{"compound": "thermal ALD of MoSi2 on Si-terminated tetragonal MoSi2(112) from MoI4, then SiCl4, then H2", "system": "doses: 10 Pa for 2 s then 100 Pa for 10 s then 100 Pa for 10 s, with 5 s purges", "method": "a mean-field microkinetic model on optB88-vdW//rev-vdW-DF2 (worse than guessing on published processes)", "remark": "this model missed its lab check; growth from the precursor alone may be false; unlimited, CVD-like growth from an endless supply of gas, off the film's composition, with solid MoI2 favoured", "net Mo GPC at 400 °C [atoms/nm²]": 6.8, "net Si GPC at 400 °C [atoms/nm²]": 0.0088}
{"compound": "thermal atomic layer deposition of Mo on the (110) face of molybdenum from allyldicarbonyl(cyclopentadienyl)molybdenum(II) and then HCOOH", "system": "doses: 10 Pa for 2 s then 100 Pa for 10 s, with 5 s purges", "method": "a mean-field microkinetic model on RPBE//rev-vdW-DF2 (worse than guessing on published processes)", "remark": "this model missed its lab check; the precursor already loosens a ligand as it lands; the model has no sink for the precursor's carbon, so any that stays limits growth; saturation is unsure, as dense layers rebuild the surface; self-limited growth", "net Mo GPC at 400 °C [atoms/nm²]": 1.5}
{"compound": "thermal atomic layer deposition of Mo₃Si from Mo(PF₃)₆ followed by Si₃H₈ on the Si-terminated Mo₃Si(110) surface", "system": "doses: 10 Pa for 2 s then 100 Pa for 10 s, with 5 s purges", "method": "a mean-field microkinetic model on optB88-vdW//rev-vdW-DF2 (worse than guessing on published processes)", "remark": "this model missed its lab check; no growth of Mo3Si; that may be false, as this functional puts deposition too far uphill", "net Mo GPC at 100 °C [atoms/nm²]": 0.00, "net Si GPC at 100 °C [atoms/nm²]": 0.00, "net Mo GPC at 200 °C [atoms/nm²]": 0.00, "net Si GPC at 200 °C [atoms/nm²]": 0.00, "net Mo GPC at 300 °C [atoms/nm²]": 0.00, "net Si GPC at 300 °C [atoms/nm²]": 0.00}